Calculated properties

formula; space group; system; method; result
ordered Mg0.75Hg0.25O; Pmmm; -; PBEsol; softest optical mode frequency at q = 0 (negative if unstable) -77.05 cm-1
FeTl3; P42/mnm; -; r2SCAN; softest optical mode frequency at q = 0 (negative if unstable) 20.18 cm-1
InAl5AsSb5; P3m1; +1.5% biaxial strain in the (11-20) plane; PET-MAD-S 1.6 (machine-learned potential); softest optical mode frequency at q = 0 (negative if unstable) 30.36 cm-1
In2Al3PAs4; I-4m2; +2.4% shear strain between [001] and [100]; r2SCAN; "softest optical mode frequency at q = 0 (negative if unstable) 50.73 cm-1; average ε∞ 9.283; polarization-averaged long-wavelength refractive index 3.047"
P4O2S2TeSe; Cm; -; r2SCAN+D3(BJ); softest optical mode frequency at q = 0 (negative if unstable) -437.5 cm-1
HfAgInSn; Pmmm; -; PBEsol; "softest optical mode frequency at q = 0 (negative if unstable) 79.21 cm-1; electron-phonon interaction constant lambda 0.409; electron mean free path λ (300 K) 8.964 nm"
BaCa4Cd; P4/mmm; +1.5% biaxial strain in the (001) plane; PBEsol; softest optical mode frequency at q = 0 (negative if unstable) 39.82 cm-1
AgZn2AlTe4; I-42m; at 1.5 GPa; HSEsol; softest optical mode frequency at q = 0 (negative if unstable) 42.58 cm-1
RuZn2Ga; P63/mmc; -; PET-OMat-S (machine-learned potential); softest optical mode frequency at q = 0 (negative if unstable) 59.30 cm-1
LaScCu2; P4/mmm; -; BEEF-vdW; softest optical mode frequency at q = 0 (negative if unstable) 90.14 cm-1
InGaAsSb; Pmm2; -; r2SCAN; softest optical mode frequency at q = 0 (negative if unstable) 35.85 cm-1
Mn2NiPt9; P-3m1; +2.4% biaxial strain in the (0001) plane; PBEsol; softest optical mode frequency at q = 0 (negative if unstable) 75.58 cm-1
LiCu3TiTe4; P-43m; -; PBEsol; "softest optical mode frequency at q = 0 (negative if unstable) 57.28 cm-1; average ε∞ 9.658; polarization-averaged long-wavelength refractive index 3.108; birefringence Δn (ne − no) 0.000"
BiSeBr; P63mc; +1.5% biaxial strain in the (0001) plane; r2SCAN+D3(BJ); softest optical mode frequency at q = 0 (negative if unstable) 18.43 cm-1
BeZn2Te3; P3m1; -; HSE06; softest optical mode frequency at q = 0 (negative if unstable) 41.79 cm-1
NbTe2IBr; P-1; -; HSE06+D3(BJ); softest optical mode frequency at q = 0 (negative if unstable) 60.03 cm-1
MgRuSn; Pmmm; -; r2SCAN; softest optical mode frequency at q = 0 (negative if unstable) 129.8 cm-1
Si; Ia-3; at 6 GPa; WC; softest optical mode frequency at q = 0 (negative if unstable) 130.4 cm-1
cubic InP; F-43m; -2% biaxial strain in the (110) plane; HSE06; softest optical mode frequency at q = 0 (negative if unstable) 307.8 cm-1
Cs2VI3F; Immm; +3% uniaxial strain along [010]; PET-OMat-S (machine-learned potential); softest optical mode frequency at q = 0 (negative if unstable) -34.85 cm-1
Ru7Co; Fm-3m; -; HISS; softest optical mode frequency at q = 0 (negative if unstable) 81.83 cm-1
Ag2SiSe3; P21/c; -1.2% uniaxial strain along [010]; HSE06; softest optical mode frequency at q = 0 (negative if unstable) 22.08 cm-1
Sc3GeSe2; Immm; +3% uniaxial strain along [100]; r2SCAN; softest optical mode frequency at q = 0 (negative if unstable) 112.7 cm-1
K4SnGeSe2Te2; Pm; -; PET-OMat-S+D3(BJ) (machine-learned potential); softest optical mode frequency at q = 0 (negative if unstable) 40.76 cm-1